Relaxed structures from a DFT study of interstitial Fe in Al8SbAs7 (F-43m)

They can include metastable forms and reference structures, such as a clean host or a free molecule. Learned potentials proposed many of the starting structures, and made any amorphous part.

A periodic cell (Al32As28FeSb4, charge +4, net moment 4 μB), relaxed in HSE06:
65
Lattice="0 11.485 0 -11.485 0 0 0 0 11.485" pbc="T T T"
As -5.761 0.003 0.005
Sb -5.741 5.729 0.022
As -11.469 5.779 0
As -8.603 8.616 0.038
As -2.88 2.888 0.062
Al -10.064 7.197 1.447
Al -7.178 10.082 1.448
Fe -1.435 1.437 1.453
Al -9.897 1.538 1.532
Al -4.445 1.451 1.463
Al -7.252 4.255 1.519
Al -1.439 4.471 1.456
Al -4.244 7.293 1.516
Al -1.512 9.934 1.527
As -2.894 0.039 2.908
As -5.758 2.906 2.914
As -0.052 2.892 2.897
As -8.605 5.785 2.86
As -2.907 5.763 2.914
As -11.467 8.633 2.896
As -5.774 8.622 2.872
As -8.62 11.474 2.902
Al -7.242 1.514 4.269
Al -9.877 4.329 4.322
Al -7.175 7.184 4.341
Al -1.497 7.29 4.264
Al -4.301 9.926 4.327
Al -10.057 10.067 4.345
Al -4.339 4.337 4.352
Al -1.451 1.452 4.464
Sb -0.022 5.731 5.748
As -8.614 8.629 5.739
As -11.476 0.003 5.776
Sb -5.744 0.012 5.752
As -8.606 2.859 5.78
As -2.903 2.907 5.773
As -5.749 5.765 5.765
As -2.858 8.618 5.784
Al -10.061 1.442 7.194
Al -7.163 4.335 7.185
Al -4.325 7.185 7.192
Al -7.229 9.988 7.246
Al -1.433 10.08 7.192
Al -4.247 1.513 7.265
Al -1.501 4.254 7.272
Al -9.959 7.271 7.251
As -8.591 0.039 8.603
As -11.461 2.896 8.63
As -5.764 2.861 8.625
As -8.611 5.733 8.626
As -2.846 5.784 8.619
As -5.727 8.629 8.625
As -0.025 8.618 8.617
As -2.889 11.472 8.631
Al -1.511 1.531 9.92
Al -4.284 4.322 9.911
Al -9.861 9.912 9.887
Al -7.228 7.274 9.986
Al -7.179 1.44 10.077
Al -10.055 4.339 10.068
Al -1.431 7.195 10.079
Al -4.332 10.067 10.07
Sb -11.438 11.429 11.443
As -8.616 2.899 11.473
As -2.884 8.634 11.476

A periodic cell (Al32As28FeSb4, net moment 4 μB), relaxed in HSE06:
65
Lattice="0 11.485 0 -11.485 0 0 0 0 11.485" pbc="T T T"
As -2.862 2.864 0.018
Sb -5.749 5.732 0.011
As -8.618 8.62 0.018
Al -4.31 1.421 1.44
Al -7.333 4.151 1.442
Al -1.418 4.306 1.434
Al -10.061 7.171 1.441
Al -7.175 10.064 1.434
Al -10.004 1.477 1.497
Al -4.169 7.313 1.453
Al -1.481 10.001 1.501
Fe -5.735 5.734 2.785
As -8.61 0.002 2.87
As -2.867 0.001 2.874
As -11.48 2.872 2.87
As -5.738 2.882 2.862
As -8.601 5.743 2.862
As -2.861 5.743 2.863
As -11.481 8.615 2.874
As -5.738 8.621 2.863
Al -1.417 1.418 4.302
Al -7.239 1.499 4.252
Al -9.984 4.243 4.252
Al -7.188 7.196 4.349
Al -1.493 7.243 4.258
Al -4.239 9.989 4.258
Al -10.063 10.064 4.303
Al -4.283 4.291 4.353
As -11.48 0 5.743
Sb -5.739 0.003 5.737
As -2.845 2.854 5.747
Sb -11.48 5.743 5.737
As -8.625 8.635 5.745
As -8.606 2.876 5.758
As -5.731 5.75 5.772
As -2.872 8.611 5.763
Al -10.054 1.428 7.178
Al -4.25 1.49 7.238
Al -7.171 4.311 7.196
Al -1.486 4.253 7.243
Al -9.991 7.232 7.237
Al -4.307 7.175 7.21
Al -7.229 9.995 7.242
Al -1.427 10.055 7.178
As -2.866 0.001 8.606
As -5.737 2.873 8.618
As 0.001 2.866 8.606
As -8.608 5.745 8.618
As -2.865 5.743 8.626
As -11.481 8.616 8.606
As -5.738 8.616 8.626
As -8.615 11.482 8.606
Al -7.163 1.404 10.022
Al -1.494 1.492 9.989
Al -4.235 4.235 10.002
Al -10.077 4.319 10.023
Al -7.246 7.247 10.003
Al -1.407 7.16 10.031
Al -9.99 9.988 9.989
Al -4.322 10.074 10.031
As -8.66 2.821 11.408
As -2.828 8.653 11.425
As -5.738 0.003 11.483
As -11.479 5.743 11.483
Sb 0 11.482 11.476

A periodic cell (Al32As28FeSb4, charge +2, net moment 4 μB), relaxed in DD-RSH-CAM:
65
Lattice="0 11.485 0 -11.485 0 0 0 0 11.485" pbc="T T T"
As -8.613 2.896 0.005
As -8.574 8.612 0.003
As -5.706 11.474 0.003
Al -4.286 1.436 1.415
Al -1.405 4.32 1.417
Al -10.034 7.18 1.416
Al -7.148 10.056 1.425
Al -9.97 1.49 1.488
Al -7.202 4.255 1.475
Al -4.218 7.226 1.463
Al -1.451 9.985 1.462
As -2.816 0.026 2.828
As -11.471 2.866 2.849
As -5.695 2.891 2.849
As -8.56 5.772 2.839
As -5.72 8.605 2.841
As -2.84 5.745 2.851
As -11.451 8.616 2.854
As -8.595 11.473 2.859
Al -10.015 4.323 4.146
Al -4.111 9.908 4.125
Al -7.199 1.497 4.165
Al -1.45 7.225 4.229
Al -1.406 1.437 4.298
Al -4.276 4.327 4.287
Al -7.144 7.187 4.3
Al -10.037 10.05 4.293
Sb -5.631 11.401 5.643
As -8.643 2.908 5.722
As -2.842 2.889 5.707
Sb -11.448 5.742 5.734
As -5.701 5.762 5.714
As -8.598 8.616 5.712
As -2.826 8.603 5.734
As -11.477 11.475 5.716
Fe -7.129 1.488 7.13
Al -10.149 1.439 7.176
Al -4.159 1.499 7.214
Al -1.466 4.255 7.212
Al -7.156 4.434 7.174
Al -9.97 7.246 7.219
Al -4.288 7.188 7.157
Al -7.204 9.936 7.212
Al -1.413 10.056 7.161
As -11.479 2.897 8.624
As -8.612 5.766 8.624
As -2.826 5.772 8.572
As -11.472 8.614 8.587
As -5.702 8.617 8.607
As -8.617 11.48 8.629
As -2.848 11.474 8.607
As -5.711 2.905 8.658
Al -1.477 1.489 9.981
Al -4.136 4.321 10.025
Al -7.206 7.246 9.982
Al -1.404 7.182 10.045
Al -10.017 9.932 10.034
Al -4.283 10.05 10.048
Al -10.042 4.325 10.054
Al -7.161 1.443 10.158
Sb -11.455 0.017 11.467
As -2.836 2.866 11.482
Sb -5.721 5.742 11.459
As -11.464 5.754 11.475
As -2.843 8.616 11.462

A periodic cell (Al32As28FeSb4, charge +1, net moment 3 μB), relaxed in DD-RSH-CAM:
65
Lattice="0 11.485 0 -11.485 0 0 0 0 11.485" pbc="T T T"
Sb -11.475 0.006 0.002
As -5.729 0.013 0.018
As -2.851 2.876 0.019
Sb -5.735 5.746 0.022
As -11.468 5.753 0.018
As -8.605 8.631 0.019
Al -4.291 1.445 1.439
Al -7.322 4.16 1.434
Al -1.415 4.309 1.436
Al -10.036 7.19 1.439
Al -7.172 10.066 1.436
Al -10 1.481 1.516
Al -4.152 7.33 1.452
Al -1.47 10.012 1.511
Fe -5.718 5.764 2.836
As -8.596 0.007 2.884
As -2.863 0.015 2.881
As -11.474 2.886 2.885
As -5.732 2.9 2.877
As -8.582 5.749 2.878
As -2.86 5.75 2.878
As -11.467 8.618 2.88
As -5.731 8.622 2.878
Al -1.408 1.426 4.313
Al -7.234 1.51 4.27
Al -9.971 4.247 4.271
Al -1.484 7.257 4.27
Al -4.224 9.998 4.27
Al -10.055 10.073 4.313
Al -4.24 4.272 4.394
Al -7.21 7.241 4.394
Sb -5.731 0.009 5.742
Sb -11.473 5.75 5.742
As -11.472 0.009 5.754
As -2.83 2.841 5.776
As -8.605 2.876 5.77
As -5.731 5.751 5.767
As -2.854 8.627 5.766
As -8.64 8.652 5.776
Al -10.047 1.434 7.19
Al -7.175 4.307 7.196
Al -4.288 7.194 7.192
Al -1.416 10.066 7.188
Al -4.251 1.49 7.257
Al -1.475 4.264 7.251
Al -9.992 7.23 7.257
Al -7.217 10.007 7.251
As -8.602 0.009 8.619
As -2.857 0.007 8.621
As -11.472 2.879 8.619
As -5.733 2.887 8.632
As -8.594 5.749 8.632
As -2.863 5.755 8.627
As -11.475 8.625 8.621
As -5.727 8.619 8.627
Al -7.154 1.419 10.046
Al -1.481 1.501 9.999
Al -4.224 4.248 10.014
Al -10.063 4.327 10.046
Al -1.401 7.171 10.048
Al -7.233 7.257 10.014
Al -9.981 10.001 9.999
Al -4.31 10.08 10.048
As -8.659 2.822 11.433
As -2.814 8.668 11.436

A periodic cell (Al32As28FeSb4, charge +4), relaxed in DD-RSH-CAM with forces of up to 0.18 eV/Å left:
65
Lattice="0 11.485 0 -11.485 0 0 0 0 11.485" pbc="T T T"
As -2.924 2.887 0.025
Sb -5.756 5.717 0.014
As -8.608 8.595 0.026
As -5.774 11.48 0.003
Fe -1.407 1.498 1.408
Al -1.446 4.442 1.447
Al -10.073 7.183 1.439
Al -7.187 10.068 1.437
Al -4.436 1.429 1.464
Al -9.936 1.516 1.509
Al -7.265 4.248 1.512
Al -4.252 7.284 1.508
Al -1.513 9.943 1.498
As -2.901 0.022 2.898
As -5.77 2.894 2.899
As -0.025 2.901 2.93
As -8.615 5.776 2.86
As -2.917 5.75 2.905
As -11.48 8.623 2.877
As -5.785 8.614 2.879
As -8.634 11.458 2.89
Al -1.5 7.281 4.248
Al -7.258 1.518 4.252
Al -9.908 4.311 4.299
Al -4.352 4.326 4.343
Al -7.187 7.173 4.338
Al -4.264 9.941 4.291
Al -10.079 10.058 4.335
Al -1.459 1.444 4.438
Sb -0.029 5.729 5.742
As -8.632 8.62 5.73
Sb -5.755 11.48 5.738
As -0.005 -0.001 5.768
As -8.617 2.858 5.774
As -2.911 2.899 5.764
As -5.76 5.752 5.756
As -2.868 8.603 5.78
Al -10.069 1.431 7.183
Al -7.178 4.325 7.176
Al -4.334 7.172 7.183
Al -9.978 7.264 7.244
Al -7.242 9.979 7.237
Al -1.432 10.068 7.184
Al -4.246 1.521 7.264
Al -1.506 4.251 7.261
As -8.595 0.03 8.594
As -11.472 2.883 8.617
As -5.783 2.859 8.62
As -8.628 5.721 8.617
As -2.859 5.774 8.61
As -5.74 8.615 8.615
As -0.029 8.604 8.61
As -2.901 11.456 8.623
Al -1.501 1.515 9.926
Al -4.276 4.303 9.917
Al -9.876 9.914 9.889
Al -7.237 7.258 9.98
Al -7.19 1.431 10.077
Al -10.071 4.329 10.065
Al -1.441 7.184 10.073
Al -4.351 10.056 10.068
Sb -11.432 11.392 11.422
As -8.633 2.886 11.47
As -0.001 5.766 11.482
As -2.899 8.62 11.468

A periodic cell (Al32As28FeSb4, charge -2, net moment 2 μB), relaxed in DD-RSH-CAM with forces of up to 0.13 eV/Å left:
65
Lattice="0 11.485 0 -11.485 0 0 0 0 11.485" pbc="T T T"
As -2.859 2.866 0.036
Sb -5.711 5.729 0.009
As -0.034 5.786 0.034
As -5.784 0.038 0.051
As -8.652 2.893 0.059
As -8.631 8.664 0.15
As -2.869 8.656 0.06
Al -10.107 1.431 1.433
Al -1.413 10.116 1.414
Al -4.34 1.473 1.46
Al -7.248 4.261 1.506
Al -1.464 4.328 1.464
Al -10.098 7.209 1.484
Al -4.258 7.258 1.514
Al -7.2 10.098 1.519
As -8.676 0.041 2.908
As -2.856 0.046 2.856
As -5.766 2.899 2.9
As -0.035 2.866 2.859
As -2.913 5.748 2.913
As -8.624 5.763 2.874
As -5.743 8.638 2.885
As -0.059 8.656 2.87
Al -10.001 4.233 4.221
Al -4.233 10.009 4.233
Al -7.26 1.503 4.268
Al -1.459 1.473 4.341
Al -7.19 7.206 4.298
Al -1.513 7.258 4.258
Al -10.154 10.089 4.314
Al -4.371 4.32 4.371
As -8.653 8.653 5.628
Sb -5.733 0.005 5.734
As -8.642 2.875 5.742
Sb -0.01 5.728 5.712
As -2.885 8.638 5.742
As -0.051 0.038 5.785
As -2.899 2.899 5.766
As -5.799 5.788 5.799
Al -10.12 1.504 7.197
Al -7.19 4.247 7.191
Al -1.505 4.26 7.249
Al -4.296 7.206 7.191
Al -1.519 10.097 7.201
Al -4.267 1.503 7.261
Al -10.162 7.295 7.28
Al -7.3 10.145 7.303
Fe -7.789 7.776 7.789
As -5.742 2.875 8.643
As -8.639 5.614 8.639
As -2.873 5.763 8.624
As -0.149 8.664 8.632
As -2.907 0.041 8.676
As -8.662 0.171 8.662
As -0.057 2.894 8.653
As -5.627 8.652 8.654
Al -9.375 9.386 9.376
Al -4.22 4.233 10.001
Al -1.433 1.432 10.107
Al -7.197 1.503 10.12
Al -10.125 4.284 10.126
Al -1.484 7.209 10.098
Al -7.28 7.295 10.162
Al -4.313 10.09 10.154
Sb -11.268 11.303 11.268

A periodic cell (Al32As28FeSb4, charge -4), relaxed in DD-RSH-CAM with forces of up to 0.11 eV/Å left:
65
Lattice="0 11.485 0 -11.485 0 0 0 0 11.485" pbc="T T T"
As -8.665 2.908 0.047
As -2.877 2.879 0.02
As -0.04 5.775 0.041
As -2.876 8.668 0.042
As -5.786 0.036 0.053
As -8.637 8.653 0.124
Al -1.424 10.117 1.424
Al -10.092 1.44 1.453
Al -4.323 1.48 1.48
Al -7.249 4.275 1.493
Al -1.487 4.302 1.486
Al -10.086 7.222 1.482
Al -4.249 7.275 1.518
Al -7.226 10.073 1.514
As -8.683 0.022 2.912
As -2.875 0.033 2.876
As -5.766 2.888 2.896
As -0.02 2.879 2.876
As -8.621 5.773 2.866
As -2.904 5.756 2.906
As -5.757 8.629 2.885
As -0.041 8.668 2.876
Al -9.977 4.242 4.229
Al -4.246 9.985 4.246
Al -7.275 1.495 4.267
Al -1.479 1.482 4.323
Al -4.335 4.291 4.337
Al -7.211 7.211 4.317
Al -1.516 7.276 4.251
Al -10.117 10.055 4.365
Sb -11.474 5.762 5.719
As -8.632 8.644 5.661
As -0.053 0.038 5.785
As -8.634 2.88 5.755
As -2.895 2.889 5.768
As -5.779 5.768 5.779
As -2.885 8.63 5.758
Sb -5.757 11.476 5.756
Al -10.106 1.502 7.221
Al -7.211 4.276 7.213
Al -1.491 4.276 7.248
Al -4.315 7.208 7.21
Al -1.511 10.074 7.224
Al -4.267 1.493 7.273
Al -10.072 7.297 7.302
Al -7.319 10.079 7.32
Fe -7.849 7.858 7.847
As -5.752 2.878 8.634
As -8.629 5.661 8.633
As -2.864 5.772 8.621
As -5.661 8.64 8.633
As -0.126 8.652 8.637
As -2.911 0.021 8.683
As -8.671 0.16 8.67
As -0.047 2.907 8.665
Al -9.282 9.296 9.281
Al -4.23 4.243 9.979
Al -1.452 1.44 10.094
Al -7.222 1.5 10.106
Al -10.088 4.332 10.089
Al -1.482 7.221 10.088
Al -7.3 7.297 10.073
Al -4.365 10.055 10.117
Sb -11.286 11.328 11.287
Sb -5.719 5.761 11.477

A periodic cell (Al32As28FeSb4, charge -4, net moment 2 μB), relaxed in DD-RSH-CAM with forces of up to 0.19 eV/Å left:
65
Lattice="0 11.485 0 -11.485 0 0 0 0 11.485" pbc="T T T"
As -2.862 2.872 0.032
Sb -5.709 5.734 0.005
As -0.027 5.781 0.03
As -5.779 0.036 0.051
As -8.656 2.899 0.058
As -2.867 8.673 0.057
As -8.63 8.669 0.153
Al -10.117 1.425 1.439
Al -1.419 10.149 1.407
Al -4.336 1.444 1.458
Al -7.25 4.272 1.497
Al -1.475 4.349 1.461
Al -10.099 7.188 1.483
Al -4.252 7.25 1.502
Al -7.202 10.111 1.521
As -8.672 0.043 2.9
As -2.86 0.031 2.864
As -5.758 2.901 2.891
As -0.034 2.878 2.869
As -8.621 5.753 2.862
As -2.904 5.76 2.911
As -5.741 8.633 2.882
As -0.051 8.669 2.863
Al -9.996 4.246 4.237
Al -7.257 1.488 4.265
Al -1.47 1.451 4.348
Al -7.195 7.175 4.293
Al -1.502 7.249 4.26
Al -4.242 10.012 4.251
Al -10.147 10.105 4.322
Al -4.37 4.343 4.369
As -8.64 8.648 5.629
Sb -5.74 0.004 5.742
As -8.637 2.863 5.744
Sb -11.48 5.738 5.719
As -2.88 8.626 5.743
As -0.047 0.033 5.783
As -2.897 2.908 5.765
As -5.794 5.776 5.79
Al -10.125 1.482 7.202
Al -7.197 4.257 7.185
Al -1.504 4.274 7.243
Al -4.303 7.173 7.185
Al -1.535 10.11 7.194
Al -4.265 1.491 7.254
Al -10.158 7.296 7.295
Al -7.322 10.168 7.313
Fe -7.782 7.796 7.795
As -5.744 2.87 8.638
As -8.63 5.63 8.63
As -2.87 5.753 8.616
As -5.621 8.656 8.648
As -0.162 8.666 8.636
As -2.897 0.048 8.671
As -8.677 0.169 8.681
As -0.055 2.898 8.654
Al -9.362 9.361 9.356
Al -4.227 4.246 10.002
Al -1.439 1.417 10.125
Al -7.207 1.486 10.13
Al -10.121 4.304 10.126
Al -1.504 7.185 10.11
Al -7.292 7.284 10.168
Al -4.311 10.12 10.158
Sb -11.248 11.298 11.259

A periodic cell (Al32As28FeSb4, charge -3, net moment 1 μB), relaxed in DD-RSH-CAM with forces of up to 0.13 eV/Å left:
65
Lattice="0 11.485 0 -11.485 0 0 0 0 11.485" pbc="T T T"
As -2.872 2.883 0.023
Sb -5.71 5.741 0.017
As -0.021 5.789 0.025
As -5.79 0.031 0.053
As -8.658 2.894 0.054
As -2.87 8.662 0.052
As -8.631 8.684 0.171
Al -10.11 1.43 1.428
Al -1.425 10.126 1.412
Al -4.341 1.471 1.452
Al -7.249 4.259 1.492
Al -1.456 4.328 1.452
Al -10.094 7.227 1.486
Al -4.246 7.259 1.514
Al -7.205 10.091 1.541
As -8.682 0.046 2.906
As -2.87 0.042 2.868
As -5.765 2.895 2.891
As -0.025 2.876 2.866
As -2.9 5.744 2.914
As -8.624 5.76 2.858
As -5.734 8.627 2.892
As -0.071 8.666 2.867
Al -9.994 4.245 4.23
Al -7.266 1.498 4.26
Al -1.453 1.467 4.341
Al -7.205 7.199 4.295
Al -1.504 7.257 4.267
Al -4.237 9.997 4.251
Al -10.133 10.072 4.315
Al -4.368 4.314 4.368
As -8.648 8.646 5.61
Sb -5.737 0.012 5.733
As -8.643 2.865 5.734
Sb -11.475 5.75 5.729
As -0.046 0.026 5.788
As -2.894 2.892 5.766
As -5.799 5.772 5.793
As -2.88 8.626 5.751
Al -10.126 1.513 7.208
Al -7.205 4.237 7.192
Al -1.501 4.271 7.24
Al -4.312 7.203 7.197
Al -1.516 10.083 7.215
Al -4.261 1.49 7.266
Al -10.099 7.287 7.304
Al -7.355 10.177 7.266
Fe -7.794 7.851 7.867
As -5.737 2.869 8.635
As -8.615 5.591 8.644
As -2.869 5.768 8.617
As -5.636 8.665 8.627
As -0.134 8.658 8.631
As -2.906 0.031 8.686
As -8.686 0.19 8.679
As -0.077 2.898 8.656
Al -9.316 9.34 9.339
Al -4.234 4.251 9.988
Al -1.441 1.429 10.112
Al -7.206 1.506 10.114
Al -10.109 4.287 10.099
Al -1.48 7.218 10.088
Al -4.332 10.072 10.139
Al -7.321 7.267 10.183
Sb -11.272 11.303 11.267

A periodic cell (Al32As28FeSb4, charge -3, net moment 1 μB), relaxed in DD-RSH-CAM:
65
Lattice="0 11.485 0 -11.485 0 0 0 0 11.485" pbc="T T T"
As -2.864 2.871 0.029
Sb -5.717 5.737 0.002
As -0.035 5.782 0.035
As -5.782 0.038 0.052
As -8.654 2.896 0.058
As -2.869 8.668 0.054
As -8.63 8.66 0.152
Al -10.116 1.425 1.435
Al -1.411 10.134 1.413
Al -4.336 1.461 1.464
Al -7.246 4.27 1.501
Al -1.469 4.334 1.469
Al -10.099 7.197 1.491
Al -4.259 7.254 1.503
Al -7.202 10.103 1.523
As -8.671 0.048 2.902
As -2.861 0.033 2.861
As -5.764 2.902 2.897
As -0.029 2.874 2.865
As -8.622 5.755 2.869
As -2.908 5.76 2.909
As -5.744 8.632 2.881
As -0.052 8.667 2.869
Al -9.999 4.242 4.232
Al -4.244 10.008 4.242
Al -7.253 1.495 4.27
Al -1.466 1.462 4.336
Al -7.193 7.189 4.296
Al -1.501 7.254 4.259
Al -10.148 10.107 4.316
Al -4.365 4.333 4.365
As -8.651 8.651 5.632
As -8.637 2.87 5.744
Sb 0.001 5.739 5.719
As -2.882 8.631 5.742
Sb -5.741 11.483 5.743
As -0.053 0.039 5.782
As -2.897 2.903 5.766
As -5.793 5.782 5.793
Al -10.121 1.495 7.202
Al -7.193 4.254 7.194
Al -1.497 4.269 7.247
Al -4.295 7.189 7.195
Al -1.525 10.102 7.199
Al -4.27 1.495 7.256
Al -10.152 7.291 7.294
Al -7.314 10.147 7.31
Fe -7.781 7.782 7.785
As -5.745 2.87 8.639
As -8.636 5.631 8.637
As -2.867 5.754 8.621
As -0.153 8.663 8.631
As -2.9 0.047 8.672
As -8.671 0.167 8.669
As -0.055 2.896 8.656
As -5.631 8.65 8.652
Al -9.379 9.379 9.378
Al -4.231 4.24 9.999
Al -1.431 1.423 10.116
Al -7.204 1.492 10.122
Al -10.124 4.297 10.126
Al -1.491 7.198 10.101
Al -4.317 10.105 10.146
Al -7.29 7.288 10.153
Sb -11.255 11.295 11.258

A periodic cell (Al32As28FeSb4, charge -1, net moment 1 μB), relaxed in DD-RSH-CAM:
65
Lattice="0 11.485 0 -11.485 0 0 0 0 11.485" pbc="T T T"
Sb -0.042 0.038 0.003
As -2.885 8.603 0.002
As -2.93 2.936 0.076
As -8.669 8.674 0.051
Al -4.319 1.356 1.458
Al -9.988 1.5 1.497
Al -7.266 4.262 1.503
Al -1.369 4.318 1.468
Al -10.077 7.178 1.463
Al -4.267 7.24 1.516
Al -1.505 9.981 1.501
Al -7.185 10.075 1.464
Fe -4.73 4.706 1.93
As -8.634 0.006 2.876
As -5.763 2.736 2.909
As -11.471 2.86 2.882
As -8.62 5.763 2.865
As -2.725 5.77 2.92
As -11.479 8.641 2.882
As -5.753 8.631 2.864
As -2.853 11.478 2.883
Al -10.001 4.27 4.242
Al -4.266 10.006 4.243
Al -1.43 1.43 4.311
Al -7.348 1.496 4.318
Al -7.154 7.161 4.288
Al -1.494 7.349 4.321
Al -10.054 10.062 4.322
Al -4.303 4.337 4.406
Sb -5.76 0.021 5.738
As -2.859 2.863 5.749
Sb -0.016 5.765 5.74
As -8.608 8.612 5.721
As -0.003 0.01 5.76
As -8.655 2.925 5.795
As -5.751 5.765 5.786
As -2.915 8.666 5.799
Al -10.078 1.447 7.213
Al -4.252 1.493 7.247
Al -7.182 4.325 7.222
Al -1.497 4.254 7.248
Al -4.326 7.183 7.225
Al -10 7.259 7.241
Al -7.261 10.002 7.239
Al -1.449 10.082 7.216
As -8.626 0.021 8.618
As -2.886 0.022 8.645
As -5.752 2.863 8.612
As -0.014 2.893 8.643
As -8.636 5.759 8.619
As -2.858 5.764 8.615
As -5.749 8.649 8.618
As -0.015 8.63 8.618
Al -4.26 4.261 9.947
Al -7.37 7.377 9.942
Al -1.553 1.554 10.021
Al -10.024 10.025 9.992
Al -7.184 1.43 10.05
Al -10.05 4.314 10.058
Al -1.438 7.184 10.057
Al -4.314 10.049 10.062
Sb -5.825 5.817 11.312
As -8.609 2.875 11.473
As -11.476 5.756 11.476
As -5.753 11.472 11.475

A periodic cell (Al32As28FeSb4, charge +4, net moment 4 μB), relaxed in DD-RSH-CAM:
65
Lattice="0 11.485 0 -11.485 0 0 0 0 11.485" pbc="T T T"
As -5.759 0.005 0.007
As -2.908 2.923 0.018
Sb -5.742 5.727 0.026
As -11.471 5.779 0.002
As -8.6 8.61 0.037
Al -1.44 4.46 1.45
Al -10.064 7.193 1.447
Al -7.174 10.081 1.446
Fe -1.451 1.448 1.459
Al -9.9 1.534 1.521
Al -4.43 1.452 1.46
Al -7.249 4.256 1.517
Al -4.241 7.292 1.513
Al -1.502 9.942 1.519
As -2.916 0.005 2.936
As -5.756 2.907 2.909
As -0.02 2.922 2.928
As -8.602 5.785 2.861
As -2.906 5.759 2.912
As -11.464 8.632 2.892
As -5.773 8.619 2.872
As -8.624 11.469 2.898
Al -7.242 1.523 4.262
Al -9.874 4.334 4.324
Al -7.173 7.183 4.336
Al -1.496 7.295 4.256
Al -4.297 9.923 4.327
Al -10.063 10.066 4.346
Al -4.341 4.34 4.353
Al -1.453 1.449 4.463
Sb -5.746 0.015 5.746
Sb -0.037 5.73 5.746
As -8.611 8.628 5.741
As -11.477 0.004 5.778
As -8.607 2.865 5.781
As -2.903 2.911 5.773
As -5.753 5.767 5.768
As -2.858 8.615 5.788
Al -10.064 1.443 7.194
Al -7.163 4.33 7.186
Al -4.321 7.183 7.194
Al -9.956 7.271 7.249
Al -7.226 9.999 7.245
Al -1.432 10.084 7.192
Al -4.242 1.521 7.268
Al -1.5 4.252 7.277
As -8.593 0.039 8.604
As -11.46 2.896 8.629
As -5.767 2.866 8.623
As -8.612 5.734 8.626
As -2.851 5.781 8.618
As -5.735 8.624 8.623
As -0.031 8.611 8.616
As -2.89 11.473 8.634
Al -1.496 1.529 9.937
Al -4.284 4.321 9.918
Al -9.859 9.913 9.897
Al -7.221 7.268 10.002
Al -7.176 1.44 10.08
Al -10.061 4.339 10.072
Al -1.435 7.187 10.084
Al -4.335 10.065 10.07
Sb -11.424 11.401 11.41
As -8.616 2.899 11.471
As -2.885 8.633 11.476

A periodic cell (Al32As28FeSb4, net moment 4 μB), relaxed in DD-RSH-CAM with forces of up to 0.16 eV/Å left:
65
Lattice="0 11.485 0 -11.485 0 0 0 0 11.485" pbc="T T T"
As -5.739 0.005 0.007
As -11.476 5.742 0.007
Sb -5.75 5.732 0.023
Al -4.295 1.443 1.433
Al -7.356 4.126 1.441
Al -1.435 4.29 1.427
Al -10.039 7.186 1.434
Al -7.191 10.046 1.427
Al -9.995 1.486 1.509
Al -4.146 7.335 1.45
Al -1.489 9.992 1.512
Fe -5.726 5.743 2.84
As -2.877 0.009 2.871
As -11.484 2.88 2.868
As -5.733 2.887 2.869
As -8.594 5.749 2.869
As -2.864 5.741 2.861
As -11.473 8.605 2.872
As -5.74 8.617 2.862
As -8.601 11.482 2.868
Al -7.253 1.509 4.249
Al -9.973 4.229 4.249
Al -1.427 1.426 4.293
Al -1.505 7.253 4.252
Al -4.229 9.977 4.252
Al -10.055 10.054 4.294
Al -4.241 4.248 4.364
Al -7.232 7.239 4.362
As -11.48 0.001 5.733
Sb -5.74 0.003 5.729
Sb -11.479 5.742 5.729
As -5.738 5.744 5.747
As -2.838 2.841 5.766
As -8.615 2.867 5.761
As -8.64 8.643 5.766
As -2.859 8.623 5.761
Al -10.054 1.427 7.188
Al -4.255 1.491 7.25
Al -7.189 4.293 7.186
Al -9.99 7.227 7.25
Al -4.293 7.188 7.187
Al -1.427 10.054 7.187
Al -1.494 4.257 7.251
Al -7.225 9.987 7.251
As -8.603 0.002 8.606
As -11.479 2.879 8.605
As -5.741 2.884 8.618
As -8.597 5.74 8.618
As -2.88 5.752 8.622
As -5.73 8.601 8.622
As -0.001 8.608 8.607
As -2.873 11.481 8.607
Al -7.167 1.416 10.024
Al -1.494 1.492 9.974
Al -4.233 4.232 10.001
Al -10.066 4.315 10.024
Al -7.25 7.249 10.001
Al -1.419 7.161 10.032
Al -9.989 9.988 9.974
Al -4.32 10.063 10.032
As -8.667 2.815 11.406
As -2.822 8.66 11.418
As -2.856 2.863 11.483
As -8.619 8.626 11.483
Sb 0 11.482 11.483

A periodic cell (Al32As28FeSb4, charge -1, net moment 3 μB), relaxed in DD-RSH-CAM with forces of up to 0.18 eV/Å left:
65
Lattice="0 11.485 0 -11.485 0 0 0 0 11.485" pbc="T T T"
Sb -0.042 0.033 0.023
As -2.89 8.6 0.012
As -8.667 8.668 0.043
As -2.906 2.913 0.053
Al -4.314 1.354 1.43
Al -1.363 4.317 1.444
Al -9.999 1.503 1.504
Al -7.322 4.284 1.507
Al -10.113 7.211 1.46
Al -1.514 9.99 1.508
Al -7.214 10.104 1.469
Al -4.322 7.302 1.556
Fe -4.927 4.897 2.144
As -8.669 0.011 2.912
As -2.864 -0.001 2.9
As -5.746 2.733 2.875
As -11.479 2.865 2.898
As -2.736 5.75 2.897
As -8.711 5.764 2.852
As -5.786 8.724 2.905
As -0.007 8.671 2.909
Al -6.438 6.43 3.599
Al -1.43 1.431 4.328
Al -7.303 1.482 4.311
Al -10.025 4.289 4.275
Al -1.482 7.31 4.314
Al -4.284 10.037 4.29
Al -10.024 10.023 4.431
Al -4.355 4.382 4.478
As -8.517 8.539 5.638
Sb -5.782 0.017 5.795
As -0.013 0.022 5.773
As -8.64 2.921 5.782
As -2.86 2.869 5.753
Sb -0.001 5.793 5.786
As -2.91 8.653 5.792
As -5.748 5.792 5.901
Al -10.084 1.46 7.204
Al -4.264 1.506 7.245
Al -1.498 4.274 7.241
Al -7.204 4.351 7.234
Al -9.961 7.371 7.185
Al -7.36 9.972 7.192
Al -1.451 10.09 7.21
Al -4.335 7.225 7.262
As -8.64 0.031 8.622
As -2.897 0.023 8.645
As -5.769 2.869 8.618
As -0.021 2.902 8.641
As -8.678 5.794 8.611
As -2.861 5.774 8.628
As -0.024 8.643 8.627
As -5.784 8.693 8.626
Al -1.528 1.529 10.019
Al -4.256 4.254 9.955
Al -7.339 7.343 9.957
Al -10.036 10.039 10.004
Al -7.191 1.43 10.052
Al -10.062 4.338 10.06
Al -1.439 7.201 10.06
Al -4.327 10.056 10.077
Sb -5.804 5.795 11.332
As -8.625 2.868 11.461
As -0.003 5.776 11.474
As -5.772 11.475 11.475
